Calculated properties

* Pd₂CdZn₆ (space group P6̄2m): PBEsol density of states N(E) averaged over approximately E_F ± 0.2 eV 0.305 states/eV per atom